crystal & space group & functional & electronic dielectric constant & lowest optic-mode frequency ω$_{opt}$,min [cm-1] & highest zone-centre phonon wavenumber with the longitudinal-optical (LO) correction [cm-1] & reciprocal effective permittivity for polarons (1/ε∞ − 1/ε0) \\
\hline
orthorhombic dilithium metasilicate & Cmc2$_1$, orthorhombic & r²SCAN & 2.56 & 210 & 1147 & 0.225 \\